Simulation summary

B2 MnNi in Pm3̄m was studied in PBEsol+SOC, where its magnetic moment equals 2.14 μB/atom.